Calculated properties

crystal  space group  theory  result  measured
CsTlF2  #15  r2SCAN+rVV10  ρ 6.57 g/cm³; energy above the lowest-energy combination of other phases 5 meV atom⁻¹; cohesive energy per atom 3.63 eV per atom  -
NbBe2H9  P-6  r²SCAN  ρ 1.93 g/cm³; energy above the lowest-energy combination of other phases 101 meV atom⁻¹; cohesive energy per atom 2.93 eV per atom  -
Zr2CN  #166  GGA-PBE  ρ 6.86 g/cm³; energy above the lowest-energy combination of other phases -20 meV atom⁻¹; cohesive energy per atom 7.73 eV per atom; N(EF) 0.26 per eV per atom  -
Hg2NiPd3S6  P-3m1  r2SCAN+rVV10  ρ 7.48 g/cm³; cohesive energy per atom 3.57 eV per atom; N(EF) 0.143 per eV per atom  -
YPt2Ge  P63/mmc  r2SCAN+rVV10  ρ 12.45 g/cm³; cohesive energy per atom 6.19 eV per atom; N(EF) 0.42 per eV per atom  -
KC9  #166  r²SCAN  ρ 1.94 g/cm³; energy above the lowest-energy combination of other phases 10 meV atom⁻¹; cohesive energy per atom 6.97 eV per atom; N(EF) 0.25 per eV per atom  -
Li2MnOSe  #123  r2SCAN+rVV10  ρ 4.05 g/cm³; energy above the lowest-energy combination of other phases 51 meV atom⁻¹; cohesive energy per atom 4.02 eV per atom  -
CrB2  #194  r²SCAN  ρ 5.06 g/cm³; energy above the lowest-energy combination of other phases 173 meV atom⁻¹; cohesive energy per atom 5.47 eV per atom; N(EF) 0.16 per eV per atom  CrB2 (P6/mmm): density = 5.1 g/cm³
FePO4  C2221  r2SCAN+U  ρ 2.70 g/cm³  FePO4 (phase not stated): density = 3.04 g/cm³
ThGeO4  I41/amd  r2SCAN+rVV10  ρ 7.14 g/cm³; energy above the lowest-energy combination of other phases 19 meV atom⁻¹; cohesive energy per atom 6.71 eV per atom  density = 7.08 g/cm³ (zircon (β), directly measured density)
ZrMn2N  #123  r2SCAN+rVV10  ρ 6.78 g/cm³; cohesive energy per atom 5.39 eV per atom; N(EF) 0.682 per eV per atom  -
Na3BiMg2O6  #12  r²SCAN  ρ 5.18 g/cm³; energy above the lowest-energy combination of other phases 71 meV atom⁻¹; cohesive energy per atom 4.12 eV per atom  -